Pt2NiCu3 (No. 12) was studied in PBEsol, where its elastic Debye temperature equals 344.5 K.
ordered Ga0.5Al0.5N (No. 8) (-1.6% biaxial strain in the (001) plane) was studied in LDA, where its mean electron mass equals 0.27 m_e.
Cu2TiSe2Te (Imm2) (+1.5% biaxial strain in the (001) plane) was studied in PBEsol, where its energy relative to the unstrained cell equals 1.557 meV/atom and its mean in-plane stress, positive in tension equals 0.815 GPa.
Ti6ZnBi2 (No. 189) (on the lattice of Zr6ZnBi2) was studied in AM05, where its density of states within about 0.2 eV of the Fermi level equals 0.942 states/eV per atom.
Within r2SCAN, Y2Zr2O7 (No. 12) is found to have a theoretical band gap of 4.95 eV.
Within PBEsol, RePt3 (No. 194) (remark: without LO-TO splitting) is found to have a top optical phonon of 187 cm-1.
Within PBEsol, Pb4Sn3S7 (Imm2) (-3% uniaxial strain along [100]) is found to have a theoretical band gap of 0.00 eV.
HfRh4In2Si (P4/mmm) (+2% biaxial strain in the (001) plane) was studied in HSE06, where its volume equals 15.8 Å³/atom.
Within PBEsol, Nb2CrMn (No. 225) is found to have a bulk modulus of 230 GPa.
La4Al2O (No. 139) was studied in PET-OMat-S (machine-learned potential), where its volume equals 28.7 Å³/atom.
Ru4Rh3Co (No. 6) was studied in MACE-MPA-0 (machine-learned potential), where its lowest optical phonon at the zone centre (negative if imaginary) equals 114.7 cm⁻¹.
Within HSE06, Ag2Te (No. 63) (remark: doubtful: it relaxed to a cell whose proportions differ from the given one's by over 8%) is found to have a theoretical smallest direct gap of 1.236 eV, a shear modulus (Hill average) of 7.10 GPa, a Young's modulus (Hill average) of 19.04 GPa, a Poisson's ratio (Hill average) of 0.341, a longitudinal speed of sound in a polycrystal of 2.097 km/s and a transverse speed of sound in a polycrystal of 1.029 km/s.
Within PET-OMat-S (machine-learned potential), NaTiSe2 (C2/c) is found to have an energy of formation of -1.07 eV/atom.
C4H4As8 (No. 14) was studied in SevenNet-l3i5+D3(BJ) (machine-learned potential) (remark: doubtful: it relaxed to a cell whose proportions differ from the given one's by over 8%), where its shear modulus (Hill average) equals 8.95 GPa, its Young's modulus (Hill average) equals 23.98 GPa and its Poisson's ratio (Hill average) equals 0.339.
PtNb2S4Se2 (No. 12) (-2.4% biaxial strain in the (010) plane) was studied in r2SCAN+D3(BJ), where its density of states within about 0.2 eV of the Fermi level equals 0.163 states/eV per atom, its energy relative to the unstrained cell equals 9.492 meV/atom and its mean in-plane stress, positive in tension equals -3.352 GPa.
Ir2Ni2Ge3Si (Pm) (+3% biaxial strain in the (010) plane, other dimensions held) was studied in rSCAN, where its density of states within about 0.2 eV of the Fermi level equals 0.294 states/eV per atom.